[r2SCAN] Ge₃N₄ (P6₃/m), β-Si3N4-type structure, in tension along [2-1-10], other stresses relaxed: E_strain at tensile strain ε = 15% = 191.4 meV atom⁻¹, E_strain at tensile strain ε = 17.5% = 254.4 meV atom⁻¹, E_strain at tensile strain ε = 18.8% = 287.6 meV atom⁻¹, E_strain at tensile strain ε = 19.4% = 304.6 meV atom⁻¹
[r2SCAN] CdSe (P6₃mc), wurtzite structure, in shear on (10-10) along [-12-10], other stresses relaxed: stored elastic energy under 1.4% shear deformation = 0.2 meV atom⁻¹, stored elastic energy under 3.5% shear deformation = 1.5 meV atom⁻¹, stored elastic energy under 7% shear deformation = 6.1 meV atom⁻¹, stored elastic energy under 10.5% shear deformation = 13.5 meV atom⁻¹, stored elastic energy under 14% shear deformation = 23.2 meV atom⁻¹, stored elastic energy under 17.5% shear deformation = 34.8 meV atom⁻¹
[r2SCAN] Mo₂C (Pbcn), ζ-Fe2N-type structure, axes a < c < b, in tension along [100], other stresses relaxed: E_strain at tensile strain ε = 13.8% = 152.6 meV atom⁻¹, E_strain at tensile strain ε = 15% = 173.6 meV atom⁻¹, E_strain at tensile strain ε = 15.3% = 178.5 meV atom⁻¹, E_strain at tensile strain ε = 15.6% = 183.1 meV atom⁻¹, E_strain at tensile strain ε = 16.2% = 192.3 meV atom⁻¹, E_strain at tensile strain ε = 17.5% = 210.4 meV atom⁻¹
[r2SCAN] RuSi (Pm3̄m), in tension along [210], other stresses relaxed (remark: past the first instability in r2SCAN): E_strain at tensile strain ε = 7.5% = 59.6 meV atom⁻¹, E_strain at tensile strain ε = 10% = 101.3 meV atom⁻¹, E_strain at tensile strain ε = 12.5% = 148.9 meV atom⁻¹, E_strain at tensile strain ε = 15% = 199.6 meV atom⁻¹, E_strain at tensile strain ε = 17.5% = 251.4 meV atom⁻¹, E_strain at tensile strain ε = 20% = 303.6 meV atom⁻¹